Calculations on HgMg3S2Se2 [Cmm2] with LDA (VWN) yield a mean electron effective mass of 0.16 electron masses. Calculations on Cs2SnPbI6 [P4/m] with PET-OMat-S (machine-learned potential) yield a bulk modulus of 15 GPa.